SnGe8C in Cm by mBEEF (remark: doubtful: it includes the strain energy of another functional's geometry) → heat of formation 0.26 eV per atom